| formula | symmetry | case | theory | remark | result |
|---|---|---|---|---|---|
| RbScTe2 | P63/mmc | - | r2SCAN+D3(BJ) | - | mean electron mass 0.65 m_e |
| D019 Ti₃Sn | - | Pt incorporated on the Sn sublattice (Pt_Sn), substituted fraction x = 1/6 | DFT-PBEsol | - | density of states within about 0.4 eV of the Fermi level 1.225 states/eV per atom |
| Cu3Au-type TiPt₃ | - | Au incorporated on the Ti sublattice (Au_Ti), substituted fraction x = 1/8 | DFT-PBEsol | doubtful | substitution energy 2.7 eV |
| La₂Rh₂Zn (001) | C2/c | slab thickness = 11.5 Å | DFT-PBEsol | - | surface energy 1.4 J/m2 |
| Mg5Ga4Al4 | P-1 | neutral Ga vacancy, 26-atom cell | v2-sregTM | - | density of states within about 0.4 eV of the Fermi level 0.406 states/eV per atom |
| In₃GaTeS₃ | Pm | - | TM | - | computed widest gap near the Fermi level 1.293 eV; computed gap between filled and empty levels 1.293 eV |
| MgLa₂GeO₆ | R3̄ | In incorporated on the Ge sublattice (In_Ge), substituted fraction x = 1/4 | DFT-r2SCAN | - | substitution energy 3.6 eV |
| Zr₃CN₂ | P6̄m2 | neutral C interstitial (Cᵢ), 36-atom simulation cell, with respect to the elemental phases | PET-OMat-S (machine-learned potential) | - | defect formation energy 3.0 eV |